DFT results

methylated a-SiO2 slab modeling SiOCH, bearing 2.8 Si-CH3 groups and 1.4 OH groups per nm², reaction O-H* + Ru(C6H6)(chd) → O-Ru(C6H6)(chd·H)* (Ru(C6H6)(chd) = (benzene)(1,3-cyclohexadiene)ruthenium) at a full inhibitor layer of acetic acid (bound by AcOH + OH* → C2H3O2* + H2O; 0.7 per nm²), 1.45 nm² surface unit cell, gas-phase pressure of 10 Pa; transition-state theory on ωB97M-V//r2SCAN+rVV10 (remark: not checked against measurements; a spectator ligand has slipped on or left its metal; from a constrained structure, not a true saddle; one patch of a glass that a learned potential made; the product can fall back, so it assumes a further step that takes 1 s; the slab may have a lower form; with estimated vibrations); log10 of the net rate per site in s⁻¹, ignoring competing reactions (150 °C): -24.4; log10 of the net rate per site in s⁻¹, ignoring competing reactions (250 °C): -22.7; log10 of the net rate per site in s⁻¹, ignoring competing reactions (350 °C): -21.6